r2SCAN on r2SCAN+rVV10 geometries gives a C atom (bonded to H and 2 C; one of 2 alike) of intact adsorbed (benzene)(1,3-cyclohexadiene)ruthenium on Mo(110) slab with a p(2×1) array of O adatoms in threefold-coordinated hollows (½ monolayer) (coverage 0.89 × 10¹⁴ cm⁻²) (remark: partly dissociated, with a bond stretched by over 18%; at best metastable, as a reacted form is lower) a Bader charge of C (ground state) of 0.04 e, a Bader charge of C (with the core hole, counting its charge) of -1.24 e, an adsorbate's gain of Bader electrons with the core hole (which overstates the charge transfer) of 0.78 and a range of the initial-state C 1s shifts over the like atoms (highest less lowest) of 0.21 eV.
r2SCAN on r2SCAN+rVV10 geometries gives a C atom (in C5H7HfO2; bonded to H, 2 C and Hf; one of 5 alike) of the adsorbed product of the step O-Hf(C5H5)(NMe2)(OH)* + H2O → O-Hf(C5H5)(OH)2* + HNMe2 (earlier: HfCp(NMe2)3 binds at O-H and loses NMe2 as HNMe2, then H2O replaces the grafted group's NMe2 with OH, releasing HNMe2) on α-cristobalite SiO2(101) slab with single (Q3) silanols at a coverage of 4.9 nm⁻² (coverage 0.61 × 10¹⁴ cm⁻²) (remark: the product may have lower forms) a Bader charge of C (ground state) of -0.24 e, a Bader charge of C (with the core hole, counting its charge) of -1.30 e, an adsorbate's gain of Bader electrons with the core hole (which overstates the charge transfer) of 0.10 and a range of the initial-state C 1s shifts over the like atoms (highest less lowest) of 0.07 eV.
r2SCAN on r2SCAN+rVV10 geometries predicts that a C atom (bonded to H and 2 N; one of 2 alike) of intact adsorbed 1,2,4-triazole on non-crystalline Al2O3 carrying 7.2 OH per nm² of surface (coverage 0.90 × 10¹⁴ cm⁻²) (remark: one small patch, and a learned potential made the glass; the surface is metastable, as it has a lower form) has a Bader charge of C (ground state) of 1.10 e and a range of the initial-state C 1s shifts over the like atoms (highest less lowest) of 0.32 eV.
r2SCAN on r2SCAN+rVV10 geometries gives a C atom (in C2H7N, which has no bond to the surface; bonded to 3 H and N; one of 2 alike) of reacted Sn(NMe2)4 (split into C6H18N3Sn (on Ru) and C2H7N (with H from the slab, with no bond to the surface)) on Ru(0001), with a full layer of H in fcc hollows (coverage 0.99 per nm²) (remark: other products may be lower) a Bader charge of C (ground state) of 0.34 e and a range of the initial-state C 1s shifts over the like atoms (highest less lowest) of 0.06 eV.
r2SCAN on r2SCAN+rVV10 geometries predicts that a C atom (bonded to 2 H and O) of gaseous formaldehyde (HCHO) (isolated gas-phase molecule) has a Bader charge of C (ground state) of 1.04 e and a Bader charge of C (with the core hole, counting its charge) of 0.09 e.
DFT-r2SCAN gives carbon on the oxygen site next to an oxygen vacancy in ordered Hf0.5Zr0.5O2 (Pc) (polar orthorhombic phase, Hf and Zr in alternate (001) planes, charge +2, on the O site with 2 Hf at 2.04 to 2.14 Å and 1 Zr at 2.17 Å and the O site with 2 Zr at 2.03 to 2.16 Å and 1 Hf at 2.13 Å, atom: C with 1 O at 1.57 Å, 1 Zr at 2.17 Å and 2 Hf at 2.17 to 2.32 Å, part of the defect) a Bader charge of C (ground state) of -1.01 e.
r2SCAN on r2SCAN+rVV10 geometries predicts that a C atom (bonded to H and 2 C, and to Si of the surface; one of 2 alike) of intact adsorbed aniline on clean Si(100)-p(2×2) with buckled dimers (coverage 0.85 × 10¹⁴ cm⁻²) has a Bader charge of C (ground state) of -0.52 e, a Bader charge of C (with the core hole, counting its charge) of -1.32 e, an adsorbate's gain of Bader electrons with the core hole (which overstates the charge transfer) of 0.38 and a range of the initial-state C 1s shifts over the like atoms (highest less lowest) of 0.19 eV.
r2SCAN on r2SCAN+rVV10 geometries gives a C atom (in C8H13HfO; bonded to 3 H and Hf, and to Hf of the surface) of the adsorbed product of the step O-H* + Hf(MeCp)2Me(OMe) → O-Hf(MeCp)Me(OMe)* + MeCpH on hydroxylated monoclinic HfO2(-111), with 2.3 terminal OH and 2.3 bridging OH per nm² (coverage 0.76 per nm²) (remark: the product may have lower forms) a Bader charge of C (ground state) of -0.57 e, a Bader charge of C (with the core hole, counting its charge) of -1.26 e and an adsorbate's gain of Bader electrons with the core hole (which overstates the charge transfer) of 0.19.
r2SCAN on r2SCAN+rVV10 geometries gives a C atom (bonded to 3 H and N; one of 2 alike) of intact adsorbed SiMe3(NMe2) on bare, unpassivated (110) RuAl (coverage 1.00 × 10¹⁴ cm⁻²) a Bader charge of C (ground state) of 0.30 e, a Bader charge of C (with the core hole, counting its charge) of -0.82 e, an adsorbate's gain of Bader electrons with the core hole (which overstates the charge transfer) of 0.39 and a range of the initial-state C 1s shifts over the like atoms (highest less lowest) of 0.08 eV.